At the r2SCAN+rVV10 level, single Cu atom on freestanding pristine monolayer GaS (remark: this method missed its lab check; may not be converged) shows an energy relative to the free atom (at the transition state for passing through) of -0.70 eV and an energy relative to bulk Cu (at the transition state for passing through) of 3.43 eV.
At the r2SCAN+rVV10 level, one Br atom on defective freestanding ML h-BN (single V_B) (remark: r2SCAN+rVV10 missed the one such barrier measured) shows an energy relative to the free atom (at the transition state for passing through) of 0.53 eV, an energy relative to ½ Br2 (at the transition state for passing through) of 1.68 eV and an energy relative to an adatom on the pristine sheet (at the transition state for passing through) of 1.05 eV.
According to r2SCAN+rVV10, 1T-PtSe$_2$ monolayer, free-standing, with one top-side Se point vacancy and one Hf atom (remark: this method missed its lab check; may not be converged) has an energy relative to the free atom (at the transition state for passing through) of -4.26 eV and an energy relative to bulk Hf (at the transition state for passing through) of 2.42 eV.
According to HSE06+rVV10 on r2SCAN+rVV10 geometries, one Fe atom on free-standing monolayer 1T-PtS2 with one S vacancy in the upper face (remark: the same calculation in r2SCAN+rVV10 missed its lab check) has an energy relative to the free atom (at the transition state for passing through) of -1.67 eV and an energy relative to an adatom on the pristine sheet (at the transition state for passing through) of -0.08 eV.
At the rev-vdW-DF2 on r2SCAN+rVV10 geometries level, isolated Sb atom on free-standing monolayer 1H-MoS$_2$ containing a tilt grain boundary of misorientation angle 21.8° made of 5- and 7-membered rings with Mo-Mo homoelemental bonds (remark: the same calculation in r2SCAN+rVV10 missed its lab check; the saddle is unconfirmed) shows an energy relative to the free atom (at the transition state for passing through) of 0.36 eV and an energy relative to an adatom on the pristine sheet (at the transition state for passing through) of 0.85 eV.
According to RPBE on r2SCAN+rVV10 geometries, one Sr atom on free-standing graphene with a trivacancy (remark: the same calculation in r2SCAN+rVV10 missed its lab check; the saddle is unconfirmed) has an energy relative to the free atom (at the transition state for passing through) of -0.30 eV and an energy relative to an adatom on the pristine sheet (at the transition state for passing through) of 0.06 eV.
According to r2SCAN+rVV10, 1T-PtSe$_2$ monolayer, free-standing, with one top-side Se point vacancy and one Cu atom (remark: this method missed its lab check; the highest hop lies on one face, not in the crossing) has an energy relative to the free atom (at the transition state for passing through) of -2.07 eV, an energy relative to bulk Cu (at the transition state for passing through) of 2.07 eV and an energy relative to an adatom on the pristine sheet (at the transition state for passing through) of 0.05 eV.
At the r2SCAN+rVV10 level, lone Mo adatom on a suspended h-BN sheet, one layer thick, with a tetravacancy of one N and its three neighbours, its 6 edge atoms each saturated with one H (remark: this method missed its lab check) shows an energy relative to the free atom (at the transition state for passing through) of 1.58 eV, an energy relative to bulk Mo (at the transition state for passing through) of 7.57 eV and an energy relative to an adatom on the pristine sheet (at the transition state for passing through) of 1.83 eV.
According to HSE06+rVV10 on r2SCAN+rVV10 geometries, one Mo atom on free-standing monolayer 1H-MoS2 with a vacancy of one Mo and three of its S neighbours (cut from the upper face) (remark: the same calculation in r2SCAN+rVV10 missed its lab check; a lower path may be missing) has an energy relative to the free atom (at the transition state for passing through) of -5.58 eV and an energy relative to an adatom on the pristine sheet (at the transition state for passing through) of -4.37 eV.
According to r2SCAN+rVV10, one Au adatom on free-standing monolayer 1T-PtSe$_2$ with one Pt vacancy (remark: this method missed its lab check) has an energy relative to the free atom (at the transition state for passing through) of -1.63 eV, an energy relative to bulk Au (at the transition state for passing through) of 2.19 eV and an energy relative to an adatom on the pristine sheet (at the transition state for passing through) of -0.09 eV.
According to r2SCAN+rVV10, one selenium atom on defect-free free-standing single-layer hexagonal BN (remark: r2SCAN+rVV10 missed the one such barrier measured; bonds of the sheet break open) has an energy relative to the free atom (at the transition state for passing through) of 7.37 eV.
According to r2SCAN+rVV10, Y/1H-WS$_2$ free-standing monolayer with a four-S vacancy cluster made of two adjacent empty columns (one Y atom) (remark: this method missed its lab check) has an energy relative to the free atom (at the transition state for passing through) of -1.93 eV, an energy relative to bulk Y (at the transition state for passing through) of 2.40 eV and an energy relative to an adatom on the pristine sheet (at the transition state for passing through) of 0.04 eV.
At the HSE06+rVV10 on r2SCAN+rVV10 geometries level, single Sc atom on freestanding pristine monolayer GaS (remark: the same calculation in r2SCAN+rVV10 missed its lab check; the highest hop lies on one face, not in the crossing) shows an energy relative to the free atom (at the transition state for passing through) of -0.83 eV.
According to r2SCAN+rVV10, one Cr atom on substrate-free monolayer 1H-MoS$_2$ with an isolated O_S point defect in the top S sublayer (remark: this method missed its lab check; the path crosses beside the opening) has an energy relative to the free atom (at the transition state for passing through) of 1.71 eV, an energy relative to bulk Cr (at the transition state for passing through) of 5.45 eV and an energy relative to an adatom on the pristine sheet (at the transition state for passing through) of 3.08 eV.
According to RPBE on r2SCAN+rVV10 geometries, single Bi atom on defective monolayer h-BN (free-standing, single B vacancy) (remark: the same calculation in r2SCAN+rVV10 missed its lab check; the saddle is unconfirmed) has an energy relative to the free atom (at the transition state for passing through) of -0.18 eV and an energy relative to an adatom on the pristine sheet (at the transition state for passing through) of -0.30 eV.
At the RPBE on r2SCAN+rVV10 geometries level, one Cu atom on free-standing graphene with a six-atom hole (one ring) whose 6 rim atoms each carry one H (remark: the same calculation in r2SCAN+rVV10 missed its lab check; the top is a crossing of two electronic states) shows an energy relative to the free atom (at the transition state for passing through) of 0.86 eV and an energy relative to an adatom on the pristine sheet (at the transition state for passing through) of 0.75 eV.